First-principles data

CH3CHCHCH2* dissociation to CH2CHCHCH2* + H* at the (10-11) surface of ruthenium; harmonic transition-state theory on rev-vdW-DF2 (remark: this method missed its lab check on barriers); log10 of the forward rate constant in s⁻¹ (200 °C): 10.8; log10 of the forward rate constant in s⁻¹ (300 °C): 11.2; log10 of the forward rate constant in s⁻¹ (400 °C): 11.5; log10 of the backward rate constant in s⁻¹ (300 °C, per site at unit coverages): 6.4
BHBr2* dissociation to BHBr* + Br* at the (110) surface of molybdenum; harmonic transition-state theory on rev-vdW-DF2 (remark: this method missed its lab check on barriers; the saddle is mainly another motion than the bond's breaking); log10 of the forward rate constant in s⁻¹ (200 °C): 12.1; log10 of the forward rate constant in s⁻¹ (300 °C): 12.2; log10 of the forward rate constant in s⁻¹ (400 °C): 12.2; log10 of the backward rate constant in s⁻¹ (300 °C, per site at unit coverages): 1.8; log10 of the reaction probability per collision from the gas (300 °C): 0.0